Crystal & Symmetry & Case & Theory & Remark & Result \\
\hline
gas-phase electron-impact dissociative ionization e + IrO$_{4}$ → IrO$_{3}$⁺ + O + 2e & - & - & CCSD(T)//ωB97X-D3(BJ) & not checked against measurements; some of this molecule's thresholds have a large triples correction & thermodynamic threshold (T = 0 K) 12.76 eV \\
rutile SnO2 & P42/mnm & Sc on Sn's site, charge -1, no free-carrier scattering, averaged over directions & HSE06 (partly with r²SCAN force constants) + T-matrix and Boltzmann transport & the same calculation in r2SCAN missed its lab check on dopants that give free carriers; the defect's scattering is probably a little low & critical defect density n$_{c}$ for a 10% loss of lattice thermal conductivity (LTC) at 300 K 9e+19 cm⁻³ \\
alpha-quartz SiO2 & P3221 & S on O's site next to S on O's site, charge +2, atom: S with 1 S at 2.13 Å and 2 Si at 2.21 to 2.32 Å, part of the defect & HSE06 ΔSCF on r²SCAN geometries & such values missed their lab check, which had only other elements; less sure, as charge may have moved towards the hole & S 2p core-level binding energy shift relative to substitutional S on the O site in charge state 0 4.31 eV \\
As dangling bond backed by one As atom, one Ga atom and one In atom near the Al$_{2}$O$_{3}$ interface with the As-terminated (001) face of In$_{0.5}$Ga$_{0.5}$As & - & 1.3 Å into the In0.5Ga0.5As from interface 1, the upper As-terminated (001) face of In0.5Ga0.5As against Al2O3, total charge 0, reaction: As-H + H2O → As-OH + H2 & RPBE & one path at one site in one model; an end point may not be fully relaxed; more than one step, with one saddle converged; not checked against measurements & energy at the top of the reaction barrier, taking the isolated uncharged passivated site plus H$_{2}$O in vacuum as zero 1.79 eV \\
near-interface O vacancy in SiO$_{2}$/4H-SiC(11$\bar{2}$0) & - & 4.9 Å from interface 1 in a-SiO$_{2}$, coordinated by 2 Si & HISS & one site in one model; a metastable level in HSE06; the same calculation in HSE06 missed its lab check & defect level (+1/0) above E$_{V}$ of 4H-SiC 1.15 eV \\
unsupported 6-cation-layer (001) slab cleaved from ferroelectric o-HfO$_{2}$ (Pca21) & - & [001] polar axis, 1×2 in-plane cell, 3 OH⁻ per 52 Å² cell bound to the positive side, each balanced by one H⁺ bound to the negative side & r²SCAN+rVV10 & not checked against measurements; sensitive to the arrangement of H & vacuum level offset ΔE$_{vac}$ (positive polar face minus negative polar face) 0.72 eV \\
a-Al$_{2}$O$_{3}$ slab with 7.2 surface OH per nm² & - & MoO2Cl2 adsorbed on a full inhibitor layer of 1,3-diisopropylimidazol-2-ylidene (bound by IiPr → IiPr*; 0.9 per nm²), 1.11 nm² surface unit cell & transition-state theory on optB88-vdW//r²SCAN+rVV10 & not checked against measurements; one patch of a glass that a learned potential made; the slab has a lower form; with estimated vibrations & molecular desorption activation energy from the local Arrhenius slope at 400 °C 1.81 eV; log10 of the rate coefficient for molecular desorption in s⁻¹ at 250 °C 0.0; log10 of the rate coefficient for molecular desorption in s⁻¹ at 400 °C 3.9; log10 of the rate coefficient for molecular desorption in s⁻¹ at 550 °C 6.4 \\
fluorosilicate glass (SiOF) with 7% F (modelled as Si36F8O68) & - & reaction Si-F + HF → Si-F + HF of one molecule with one Si-F bond, at one 1.59 Å bond picked as typical, with the attacked Si bonded to 1 F and 3 O, and the leaving F to 1 Si & PBE0-D3(BJ) on r²SCAN+rVV10 geometries & the same calculation in r2SCAN+rVV10 missed its lab check on reaction energies; the glass is a bond-switching model; an exchange, so it measures only a rearrangement of the glass & ΔE$_{rxn}$ (vs. free molecule + empty glass, by-product removed to the gas phase, negative = favourable) 0.00 eV \\
amorphous InGaZnO$_{4}$ generated with a cooling rate of 3 K/ps & - & In atom (bonded to 6 O at 2.11 to 2.30 Å), defect-free, melt-quenched sample 7 & DFT-r2SCAN & such values missed their lab check, which had only other elements; a learned potential made the glass; the sign means little, as η is near 1 & quadrupole coupling constant C_Q of ¹¹⁵In -193 MHz; EFG asymmetry parameter η 0.98 \\
single Mo vacancy in amorphous Mo$_{2}$C & - & mean value over the sites sampled & PBEsol on r²SCAN geometries & not checked against measurements; a learned potential made the glass; sites were chosen for an easy hop of the host's atom & migration barrier for a neighbouring Mo atom jumping into the vacancy 0.80 eV \\
reaction Rh(acac)(cod)* → Rh(CH3C(O)CHC(CH2)O)(cod)* + H* on Rh(111) precovered with 3.8 NH per nm² & - & 1.57 nm² cell, acac: acetylacetonate, cod: 1,5-cyclooctadiene & harmonic transition-state theory on r²SCAN+rVV10//rev-vdW-DF2 & the same calculation in rev-vdW-DF2 missed its lab check on clean surfaces' barriers; the barrier may be too high, as the path starts above the reactants' lowest state; any barrier to entering the layer is left out; the slab's lower magnetic state isn't used; may be too fast, as any rise to the separated fragments isn't counted & log10 of the reactive uptake coefficient at 300 °C, excluding site blocking by the layer 0.0 \\
N on O's site in amorphous In-Ga-Zn oxide (In:Ga:Zn = 1:4:1) & - & at an O site originally bonded to Ga at 1.81 Å, Ga at 1.87 Å, Zn at 1.94 Å & DD-PBE0 & a learned potential made the glass; not checked against measurements, and a related check on crystals missed; a single hole may be bound too weakly; one site in one model & donor ionization energy (0/+) 1.72 eV; trap depth E$_{c}$ − E$_{t}$ (-/0) 1.53 eV; trap level E$_{t}$ − E$_{v}$ (0/+) 2.44 eV; acceptor ionization energy (-/0) 2.63 eV \\
elementary step SiH$_{3}$OH* + * → SiH$_{2}$OH* + H* on W(110) & - & - & RPBE//rev-vdW-DF2 & not checked against measurements & reaction energy for separately adsorbed reactants and products -0.36 eV \\
gas-phase reaction HfI4 + cyclo[NHSiH2NHSiH2] → Hf(NHSiH2NHSiH2I)I3 & - & second reactant: a molecular model of a silazane ring of two Si; surface modeled: silicon nitride & transition-state theory with Eckart tunneling on PW6B95-D3(BJ)//ωB97X-D3(BJ) & not checked against measurements; a structure keeps a stray imaginary mode; overstated, as the saddle lies below the reactants & decadic logarithm of the reaction rate constant in cm³ per molecule per second at 100 °C in the high-pressure limit -12.5; decadic logarithm of the reaction rate constant in cm³ per molecule per second at 200 °C in the high-pressure limit -13.1; decadic logarithm of the reaction rate constant in cm³ per molecule per second at 300 °C in the high-pressure limit -13.4; decadic logarithm of the reaction rate constant in cm³ per molecule per second at 400 °C in the high-pressure limit -13.6 \\
unsupported 6-cation-layer (001) slab cleaved from ferroelectric o-ZrO$_{2}$ (Pca21) & - & without surface passivation, polar axis along [001], surfaces designated by the film's polarization as cut & PBEsol on r²SCAN+rVV10 geometries & not checked against measurements; the film left that phase as it relaxed, and what it became depends on the search & slab energy in excess of the bulk crystal divided by the total area of both surfaces 1.563 J/m2; relative energy with the bulk monoclinic (P21/c) phase set to zero 486.4 meV per cation; vacuum level offset ΔE$_{vac}$ (positive polar face minus negative polar face) 0.00 eV \\
bulk solid phase of HfF$_{4}$ & C2/c & etch reaction HfF4(s) + C2H6(g) → HfF3(C2H5)(g) + HF(g) & RPBE//r²SCAN+rVV10 & only r2SCAN+rVV10 has a lab check's verdict & overall reaction energy, normalized per atom removed 2.80 eV \\